Calculated properties

We ran DFT-PBE on the (11-20) surface plane of lanthanum yttrium oxide (LaYO3) [#156] (7.6 Å film) and found that its ionization energy is 4.16 eV. We ran DFT-PBE on GaAlNAs [#160] and found that its volume is 17.1 Å³/atom. We ran PBE+U on the Cu4OS(1 1 0) surface [#215] (9.6 Å film) and found that its electron affinity is 5.21 eV. When the neutral point defect Si(i) in Si3GeSn2 [#156] (24-atom cell) is calculated with DFT-PBE, the density of states within about 0.4 eV of the Fermi level is 0.189 states/eV per atom.